First-principles data

SnCuNi2 (space group F-43m) by LDA → DOS within ~0.2 eV of EF 0.550 states/eV per atom, Fermi-surface average of vF 6.224 10⁵ m/s
BaAl2ZrO6 (space group R32) by SevenNet-l3i5+D3(BJ) (machine-learned potential) → heat of formation -2.9 eV/atom